Crystal & Symmetry & Case & Functional & Remark & Result \\
\hline
wurtzite AlN & P63mc & Sc on Al's site next to a vacancy of N, charge -2, spin 1/2, about C1 symmetry, nucleus: Al with 3 N at 1.93 to 1.96 Å, 2.77 Å from the atom with the most spin & HSE06 hybrid DFT & - & ²⁷Al nuclear quadrupole coupling constant (NQCC) -9.29 MHz; η 0.35; local spin population from Voronoi analysis 0.061 electrons; Ns↑ − Ns↓ in the atom's PAW sphere -0.002 electrons; p-orbital spin population in the atom's PAW sphere 0.004 electrons; atomic d spin population ρd (PAW sphere) 0.006 electrons \\
α-Al2O3 & - & Zn_Al-H_i pair, charge -1, spin 1/2, about C3 symmetry, nucleus: Al with 6 O at 1.86 to 1.98 Å, 2.79 Å from the atom with the most spin, mean of 6 alike & r²SCAN on HSE06 geometries & this charge is never the stable one & ²⁷Al nuclear quadrupole coupling constant (NQCC) -3.75 MHz; local spin population from Voronoi analysis -0.001 electrons \\